Within MACE-MPA-0 (machine-learned potential), YHfGe [P4/nmm, #129] (keeping the YTiGe lattice) is found to have a Voigt–Reuss–Hill shear modulus of 54.92 GPa, a modulus of elasticity (Hill average) of 143.3 GPa, a stiffness matrix element C11 of 172.5 GPa, a stiffness matrix element C12 of 111.2 GPa, a stiffness matrix element C13 of 75.98 GPa and a stiffness matrix element C33 of 227.7 GPa.

Within MACE-MPA-0 (machine-learned potential), MgZrIrAl [F-43m] is found to have a Voigt–Reuss–Hill shear modulus of 63.85 GPa, a modulus of elasticity (Hill average) of 168.8 GPa, a stiffness matrix element C11 of 197.4 GPa, a stiffness matrix element C12 of 137.6 GPa, a stiffness matrix element C44 of 105.5 GPa and a ν (Hill average) of 0.322.

Sc3RuIr2In3 [P-62m] was studied in PET-OMAD-S (machine-learned potential), where its Voigt–Reuss–Hill shear modulus equals 40.56 GPa, its modulus of elasticity (Hill average) equals 110.2 GPa, its stiffness matrix element C11 equals 195.8 GPa, its stiffness matrix element C12 equals 143.8 GPa, its stiffness matrix element C13 equals 91.84 GPa and its stiffness matrix element C33 equals 154.7 GPa.

Rb2Si3Te5 [C2/m, #12] was studied in r2SCAN, where its Voigt–Reuss–Hill shear modulus equals 7.23 GPa, its modulus of elasticity (Hill average) equals 19.39 GPa, its ν (Hill average) equals 0.341, its polycrystalline longitudinal elastic wave velocity vl equals 2.666 km s⁻¹, its polycrystalline transverse sound velocity equals 1.310 km s⁻¹ and its θD from elastic constants equals 133.6 K.

Within PET-OMAD-S (machine-learned potential), Nb3Mo3GaGe [R3, #146] is found to have a Voigt–Reuss–Hill shear modulus of 87.65 GPa, a modulus of elasticity (Hill average) of 227.6 GPa, a stiffness matrix element C11 of 301.4 GPa, a stiffness matrix element C12 of 127.2 GPa, a stiffness matrix element C13 of 137.2 GPa and a stiffness matrix element C33 of 289.3 GPa.

Within SevenNet-0 (machine-learned potential), NbIr2Co [P4/mmm] is found to have a Voigt–Reuss–Hill shear modulus of 66.13 GPa, a modulus of elasticity (Hill average) of 183.6 GPa, a stiffness matrix element C11 of 331.0 GPa, a stiffness matrix element C12 of 219.1 GPa, a stiffness matrix element C13 of 244.7 GPa and a stiffness matrix element C33 of 410.0 GPa.

Ni4CuSn [C2/m, #12] was studied in SevenNet-0 (machine-learned potential), where its Voigt–Reuss–Hill shear modulus equals 46.76 GPa, its modulus of elasticity (Hill average) equals 128.7 GPa, its ν (Hill average) equals 0.376, its polycrystalline longitudinal elastic wave velocity vl equals 5.029 km s⁻¹, its polycrystalline transverse sound velocity equals 2.240 km s⁻¹ and its θD from elastic constants equals 325.2 K.

La3Ag3Si2Ge [P-62m] (on the lattice of Gd3Ag3Si2Ge) was studied in PET-OMat-S (machine-learned potential), where its Voigt–Reuss–Hill shear modulus equals 40.65 GPa, its modulus of elasticity (Hill average) equals 107.7 GPa, its stiffness matrix element C11 equals 135.6 GPa, its stiffness matrix element C12 equals 63.63 GPa, its stiffness matrix element C13 equals 98.79 GPa and its stiffness matrix element C33 equals 154.7 GPa.

Hf3ZrIn2C2 [P-6m2, #187] was studied in PET-OMat-S (machine-learned potential), where its Voigt–Reuss–Hill shear modulus equals 80.80 GPa, its modulus of elasticity (Hill average) equals 198.3 GPa, its highest zone-center phonon frequency of the computed cell equals 588.0 1/cm, its energy difference ΔE with respect to the P3m1 ordered configuration equals 0.203 meV atom⁻¹, its ν (Hill average) equals 0.227 and its polycrystalline longitudinal elastic wave velocity vl equals 4.743 km s⁻¹.

Co2Al [P63/mmc] was studied in EAM (force field), where its Voigt–Reuss–Hill shear modulus equals 40.72 GPa, its modulus of elasticity (Hill average) equals 111.7 GPa, its stiffness matrix element C11 equals 230.2 GPa, its stiffness matrix element C12 equals 141.9 GPa, its stiffness matrix element C13 equals 77.64 GPa and its stiffness matrix element C33 equals 256.6 GPa.

Within MACE-MPA-0 (machine-learned potential), Ta3CrW2C3 [P3m1, #156] (keeping the Ta3NbW2C3 lattice) is found to have a Voigt–Reuss–Hill shear modulus of 88.17 GPa, a modulus of elasticity (Hill average) of 231.1 GPa, a stiffness matrix element C11 of 366.9 GPa, a stiffness matrix element C12 of 136.1 GPa, a stiffness matrix element C13 of 114.5 GPa and a stiffness matrix element C33 of 368.8 GPa.

Within PET-MAD-S 1.6 (machine-learned potential), BeZn3S4 [P-43m, #215] is found to have a Voigt–Reuss–Hill shear modulus of 42.38 GPa, a modulus of elasticity (Hill average) of 107.9 GPa, a stiffness matrix element C11 of 115.4 GPa, a stiffness matrix element C12 of 61.09 GPa, a stiffness matrix element C44 of 57.15 GPa and a ν (Hill average) of 0.273.